Simulation summary

When the surface reaction CHCHCHCCHCH_ads → CHCHCHC_ads + C2H2_ads over Ru(10-11) is calculated with rev-vdW-DF2, the d(C–C) at the saddle point for the bond being cleaved is 1.99 Å, the magnitude of the TS imaginary frequency with the slab atoms held fixed is 249 cm⁻¹, the Bader charge on the adsorbate in the transition state (net) is -1.27 e and the ΔE_ZPE‡ for the forward reaction is -0.01 eV.